ScVSi2 in Pmn21, No. 31 by PET-OMAD-S (machine-learned potential) => mean atomic volume 15.0 Å3/atom
NbC in P63/mmc, No. 194, (10-10) surface, 5.4 Å slab by DFT-PBE => work function Φ 3.74 eV; vs lab value: NbC (Fm-3m): work function = 4.02 eV (298 K)
Au2SbAsO8 in C2, No. 5 by DFT-PBE => average distance from As to its 4 nearest neighbors 1.755 Å, average distance from Sb to its 4 nearest neighbors 1.934 Å
ordered Ba0.5Sr0.5SiN2 in Cmc21, No. 36 by GLLB-SC => direction-averaged hole mass mh (harmonic mean) 1.078 m0
Cd7Ag in Fm-3m by DFT-r2SCAN => D_calc 8.908 g/cm3, avg. NN distance rNN 3.089 Å, unit-cell parameter a 8.738 Å, average distance from Cd to its 12 nearest neighbors 3.089 Å, average distance from Ag to its 12 nearest neighbors 3.089 Å
FeB-type HfSi by DFT-PBEsol => near-Fermi-level density of states (DOS, window half-width ≈ 0.2 eV) 0.232 states/eV per atom
O3-KCrS2, (11-20) surface, 3.6 Å slab by DFT-PBE => computed band gap Eg 0.00 eV
ordered Hf0.5Zr0.5SiO4 in I-4m2, No. 119, neutral vacancy on the O sublattice (V_O) (site 1 of 2), 36-atom cell, chemical potentials of the pure elements by DFT-PBE (remark: doubtful) => formation enthalpy 5.64 eV
skutterudite EuRu4P12 by DFT-r2SCAN => maximum spin magnetic moment on a single atom 6.626 Bohr magnetons
V3B4 in Immm, No. 71, (100) surface, 4.4 Å slab by PET-MAD-S 1.6 (machine-learned potential) => specific surface energy 4.03 J/m^2
PtPdGe2 in Pmc21, No. 26, (010) surface, 18.4 Å slab by DFT-PBEsol => near-Fermi-level density of states (DOS, window half-width ≈ 0.2 eV) 0.406 states/eV per atom
B31 NiSi, (100) surface, 5.1 Å slab by DFT (LDA) (remark: doubtful: it includes the strain energy of another functional's geometry) => specific surface energy 2.61 J/m^2
Pt2NiCu9 in P4/mmm by DFT-PBE (remark: doubtful: it includes the strain energy of another functional's geometry) => formation energy -0.06 eV/atom
Sn2FeTaO6 in Fm-3m, No. 225 by DFT-PBEsol (remark: not the ground state) => net magnetization 0.49 μB per atom
AgPAsI in Pmm2, No. 25, (110) surface, 11.0 Å slab by DFT-PBEsol (remark: doubtful: the cells may differ in a second way, such as a distortion that only some of them made, so their differences needn't come from the stated change) => near-Fermi-level density of states (DOS, window half-width ≈ 0.2 eV) 0.186 states/eV per atom
ThOS in P4/nmm, No. 129, (100) surface, 3.9 Å slab by DFT-r2SCAN => avg. NN distance rNN 2.468 Å, film thickness (nucleus to nucleus) 3.012 Å, smallest interatomic separation 2.304 Å
Sn2S3Se in Pmc21 by DFT (LDA) => computed smallest direct gap 0.630 eV
ordered TiTa0.5Nb0.5Ru2 in P4/mmm, No. 123, neutral Ru-on-Ti antisite defect (Ru_Ti) (site 2 of 2), 32-atom cell, chemical potentials of the pure elements by DFT-PBEsol => formation enthalpy 1.44 eV
ZnIn2S4 in P63mc, No. 186, Fe dopant on a Zn site (Fe_Zn), 1 of 6 replaced by PET-OMat-S (machine-learned potential) (remark: doubtful: it includes the strain energy of another functional's geometry) => energy of substitution 0.93 eV
ordered MgS0.5Se0.25Te0.25 in P3m1, No. 156, neutral Se-on-Te antisite defect (Se_Te), supercell size: 32 atoms by HSE06+D3(BJ) => computed width of the largest electronic gap close to EF 2.364 eV, computed energy gap between occupied and unoccupied states 2.364 eV
GaAlNAs in P3m1 by HSEsol => computed band gap Eg 0.00 eV
ordered Sn0.5Ge0.5Se0.75S0.25, 2D form by DFT (LDA) (remark: doubtful: it includes the strain energy of another functional's geometry) => alloy formation energy referenced to the corresponding SnGeSe2 and SnGeS2 sheets -6.799 meV/atom
Zn2ScInAl2O8 in C2/m, No. 12 by DFT-r2SCAN => mean atomic volume 10.8 Å3/atom
ordered Na0.5Li0.5Ta0.5Nb0.5S3 in R3, No. 146 by optB88-vdW (remark: doubtful: the cell and its end members may not have kept one structure) => enthalpy of mixing ΔH_mix from the R3 end members Li2TaNbS6 and Na2TaNbS6 14.17 meV/atom